Simulation summary

monoclinic Pt₅Ge (C2/m, #12) by PET-MAD-S 1.6 (machine-learned potential) -> shear modulus (Hill average) 48.01 GPa, Young's modulus (Hill average) 133.7 GPa, Poisson's ratio (Hill average) 0.392, longitudinal speed of sound in a polycrystal 3.792 km/s, transverse speed of sound in a polycrystal 1.597 km/s, elastic Debye temperature 216.1 K
layered perovskite Sr2RuO4 (I4/mmm), P substituting for Ru, 1 in 5 by PBEsol+DMFT -> largest lasting moment of a d shell in the paramagnet 0.753 μB, largest instantaneous moment of a d shell 1.637 μB
orthorhombic-I hafnia (Pbca, #61) by WC -> computed band gap 4.10 eV [observed: HfO2 (phase not stated): band gap = 5.55 eV]
Rb2ZrBr6 (Fm-3m) by r2SCAN meta-GGA -> volume 34.6 Å³ per atom
tetragonal CuMnTi₄ (P4/mmm, #123) by optPBE-vdW -> density of states within about 0.4 eV of the Fermi level 1.330 states/eV per atom
cubic Ni₄PtMo (F4̄3m, #216) by HSE06 hybrid DFT -> density of states within about 0.4 eV of the Fermi level 0.649 states/eV per atom
tetragonal GaIn₂Te₃ (I4/mmm, #139) by PET-OMAD-S (machine-learned potential) -> formation energy -0.26 eV per atom
AgZrMg, film with its surfaces parallel to the (110) planes, ≈12-Å-thick layer with the outermost Ag substituted by Cu, indices in the ordered crystal's lattice basis by HSE06 hybrid DFT -> net magnetic moment 0.10 μB per atom
monoclinic RuTi₃Zr₂N₆ (C2/m, #12) by vdW-DF-C09 (remark: doubtful: it includes the strain energy of another functional's geometry) -> formation energy -1.78 eV per atom
tetragonal PtCaGeSi₂(1 0 0) slab (I4mm, #107), film 10.7 angstroms in thickness by MACE-MPA-0 (machine-learned potential) -> surface energy 0.82 J/m²
monoclinic Ti₂Hf₇Ni₉ (Cm, #8) by MACE-MPA-0 (machine-learned potential) -> volume 15.7 Å³ per atom
tetragonal Ge₃N₄ (germanium(IV) nitride) (I4₁/amd, #141), niobium atom occupying a germanium lattice site (4-fold site), 1 out of 12 by PBEsol+SOC (remark: doubtful: the moment doesn't fit the electron count, so bands are partly filled on this k-mesh) -> net spin moment of the cell 0.742 μB, largest spin moment on one atom 0.402 μB, largest orbital moment on one atom, in size 0.028 μB
cubic PoSe₃ (Im3̄m, #229) by DFT (PBEsol) (remark: doubtful: the k-mesh, or the interpolation on it, may be too coarse) -> density of states within about 0.4 eV of the Fermi level 0.428 states/eV per atom
Fr2TlRhF6 (Fm-3m), (110) surface, 6.5 Å film by r2SCAN+SOC -> computed smallest direct gap 2.282 eV
cubic RhRuMgSi(1 1 0) slab (F4̄3m, #216), film 10.5 angstroms in thickness by r2SCAN meta-GGA -> work function 4.30 eV
CdSnPSb (P1), Si substituting for Sn, 1 in 10 by PBE0 -> computed widest gap near the Fermi level 1.489 eV, computed gap between filled and empty levels 1.489 eV
cubic GaPtCoMn(1 1 0) slab (F4̄3m, #216), film 4.2 angstroms in thickness by r2SCAN meta-GGA -> net magnetic moment 1.43 μB per atom
monoclinic ordered InAs₀.₂Sb₀.₈(0 1 0) slab (Cm, #8), film 9.1 angstroms in thickness by r2SCAN+D3(BJ)-ATM (remark: doubtful: it includes the strain energy of another functional's geometry) -> surface energy 0.53 J/m²
trigonal V₂Nb₃TaC₃ (P3m1, #156), neutral vanadium monovacancy (site 1 of 2), 36-atom simulation cell, with respect to the elemental phases by GAM (remark: doubtful: it includes the strain energy of another functional's geometry) -> formation energy 4.82 eV
SrPdAuSi2 (I-4m2), (100) surface, 4.3 Å film by HISS -> computed band gap 0.00 eV
AgSbS2 (P2/c), (001) surface, 10.8 Å film by HSE06 hybrid DFT -> surface energy 0.08 J/m²
cubic Hg₃BeTe₄ (P4̄3m, #215), neutral mercury monovacancy, 32-atom simulation cell, with respect to the elemental phases by DFT (PBEsol) (remark: doubtful) -> formation energy 1.18 eV
rhombohedral Ag₃RbCs₂As₂ (R3̄m, #166) by HSE06 hybrid DFT -> formation energy -0.39 eV per atom
BaRhCu2 (R3m), Sr substituting for Ba, 1 in 8 by r2SCAN meta-GGA -> density of states within about 0.4 eV of the Fermi level 0.532 states/eV per atom